Crystal	Symmetry	Case	Method	Remark	Result
C36 TaZn2	P63/mmc	-	RPBE//rev-vdW-DF2	not checked against measurements	enthalpy of formation -0.06 eV/atom
indium gallium zinc oxide (ZnInGaO4)	R3m	silver-on-indium substitution	DFT-HSE06	less sure for a partly filled d or f shell; a charge may not be stable; the host's gap may be too narrow	(+1/+2) defect level above the top of the valence band 0.28 eV; (+1/+2) defect level below the bottom of the conduction band 2.75 eV
LaAlO3 crystallized in a perovskite lattice	-	pseudomorphic (111) layer, equibiaxial strain +2%, crystal symmetry R-3c	r²SCAN+rVV10	not checked against measurements	effective CN of Al atoms 6; largest aluminum shift from the ideal position 0.00 angstrom; largest oxygen shift from the ideal position 0.20 angstrom
amorphous In-Si-O (In:Si = 5:1)	-	-	DD-RSH-CAM (Thomas-Fermi range)	a learned potential made the glass; not checked against measurements; this method's gaps are too wide, to judge by measurements on In-Ga-Zn oxides; larger cells give narrower gaps	calculated band gap counting localised tail states as part of the bands 4.03 eV
Mn substituting for Ni at the (110) twin boundary in MnP-type NiSi	-	substituting on the most compressed Ni site, one solute atom per 0.68 nm²	DFT-r2SCAN	not checked against measurements	ΔE_seg from a substitutional site in bulk NiSi (negative = attractive) -0.02 eV
non-crystalline Ta2O5 with 4.7 surface OH groups per square nanometer	-	H2O adsorbed on a full inhibitor layer of trimethoxy(propyl)silane (bound by Si(nPr)(OMe)3 + H* → SiC5H13O2* + CH4O; 1.6 per nm²), lateral cell area: 1.27 nm²	rev-vdW-DF2//r²SCAN+rVV10	r2SCAN+rVV10 missed its lab check on layers' densities and losses; one patch of a glass that a learned potential made; the slab has a lower form	molecular ΔE_ads (negative for binding) -0.50 eV
amorphous Al2O3 with 7.2 F per nm²	-	ligand transfer F* + SiHCl(CH3)2 → Cl* + SiHF(CH3)2, which hands Cl to a top Al atom (originally bonded to 2 O and 2 F), 1.11 nm² cell	RPBE//r²SCAN+rVV10	r2SCAN+rVV10 missed its lab check on barriers; one patch of a glass that a learned potential made; the barrier may be largely the molecule's release from another site; the surface is metastable, as it has a lower form	activation barrier relative to the adsorbed state 0.85 eV; transition-state energy relative to the separated reactants 0.79 eV; energy barrier of the back reaction from the adsorbed products 0.56 eV
bare Ru(0001)	-	HfI4 adsorbed on a full inhibitor layer of aniline (bound by aniline → C6H6N* + ½ H2; 1.9 per nm²), less one molecule per cell,, 1.57 nm² cell, gas at 10 Pa	transition-state theory on rev-vdW-DF2//r²SCAN+rVV10	not checked against measurements; with estimated vibrations	lg θeq for molecular adsorption at 250 °C, with no reactions considered 0.0
alpha-gallium nitride	-	fluorine-on-nitrogen substitution, total spin moment of 0 μB in the +2 charge state and 1 μB in the +1 charge state	DFT-r2SCAN	one charge is never the lowest (negative U)	total mass-weighted distortion ΔQ (+2/+1) 3.25 amu^½ Å; largest atom displacement on changing charge state, +2/+1 0.63 angstrom
gas-phase oxygen transfer Ir(C2H4)Cp + N2O → IrO(C2H4)Cp + N2	-	-	transition-state theory with Eckart tunneling on ωB97M-V//ωB97X-D3(BJ)	this method missed its lab check on rates; spin-contaminated	log10 of the high-pressure-limit rate constant (cm³ molecule⁻¹ s⁻¹) at 100 °C -19.1; log10 of the high-pressure-limit rate constant (cm³ molecule⁻¹ s⁻¹) at 200 °C -18.1; log10 of the high-pressure-limit rate constant (cm³ molecule⁻¹ s⁻¹) at 300 °C -17.3; log10 of the high-pressure-limit rate constant (cm³ molecule⁻¹ s⁻¹) at 400 °C -16.8
gas-phase reaction SnF4(CO) → SnF4 + CO	-	-	r²SCAN-D4//PBE0-D3(BJ)	not checked against measurements	ΔH_diss(298 K) of the bond 27.9 kJ mol⁻¹
brookite TiO2 with 2 Zr for Ti in 8 formula units	-	one quasi-random cell, stress-free, space group Pc	r²SCAN+rVV10	not checked against measurements; the brookite cell's phonons weren't tested	length of the shortest cell axis 5.228 angstrom; median cell edge length 5.532 angstrom; longest cell parameter 9.377 angstrom; volume per f.u. 33.89 Å^3; maximum atomic displacement from ideal positions 0.16 angstrom
gaseous ZnEt(OtBu)	-	name: (tert-butoxo)(ethyl)zinc	binary-encounter-Bethe (BEB) theory on Hartree-Fock orbitals with an ωB97M-V threshold	not checked against measurements	maximum of the total ionization cross section σ_ion(E) for electron collisions 20.1 Å²; electron ionization (EI) cross-section peak energy 80 eV
the gas-phase reaction SiMe3(NHtBu) → SiMe3 + NHtBu	-	-	a collision-limit estimate on PBE0-D3(BJ)	not checked against measurements	common logarithm of an upper bound on the high-pressure-limit rate constant in s⁻¹ at 200 °C -24.6; common logarithm of an upper bound on the high-pressure-limit rate constant in s⁻¹ at 300 °C -16.8; common logarithm of an upper bound on the high-pressure-limit rate constant in s⁻¹ at 400 °C -11.4
gas-phase dissociation Ga(CH2tBu)Cl2 → GaCl2 + CH2tBu	-	-	r²SCAN-D4//ωB97X-D3(BJ)	not checked against measurements	bond strength (BDE, 0 K) 2.89 eV
bare TiN(100) surface	-	surface N atom (bonded to 5 Ti, and to Ru of the adsorbate; 0.1 Å below the adsorbate-free surface's top heavy atom) beside intact adsorbed (benzene)(1,3-cyclohexadiene)ruthenium, surface coverage 0.86 nm⁻²	PBEsol ΔSCF on r²SCAN+rVV10 geometries	its lab check passed, but had no case like this; partly dissociated, with a bond stretched by over 18%	N 1s binding energy (referenced to the Fermi level, calibrated to one measured line) 397.63 eV; ΔBE(N 1s) vs. the substrate peak 0.19 eV